We ran ωB97X-D3(BJ) on gaseous MoH4 (name: molybdenum tetrahydride) and found that its zero point energy (ZPE) is 0.676 eV, its lowest normal-mode frequency (harmonic) is 545 cm-1 and its ω_max (harmonic) is 1998 cm-1.